Calculated properties

| Formula | Symmetry | Case | Functional | Remark | Isotropic ⁵³Cr hyperfine coupling a [MHz] | Axial ⁵³Cr hyperfine coupling b (A∥ = a + 2b) [MHz] |
|---|---|---|---|---|---|---|
| α-alumina | R-3c, #167 | Cr<sub>Al</sub> center, charge -1, spin 2, about C1 symmetry, nucleus: Cr with 6 O at 1.97 to 2.20 Å, part of the defect and with the most spin | DD-PBE0 on HSE06 geometries | transition-metal guests' couplings missed their lab check; the orbital term is left out, and may be large | 33.3 | 7.08 |
| c-silicon | - | In<sub>Si</sub>-Cr<sub>i</sub> pair, charge 0, spin 5/2, about C3v symmetry, nucleus: Cr with 9 Si at 2.50 to 2.81 Å and 1 In at 2.64 Å, part of the defect and with the most spin | HSE | transition-metal guests' couplings missed their lab check; the orbital term is left out, and may be large | 17.5 | -0.26 |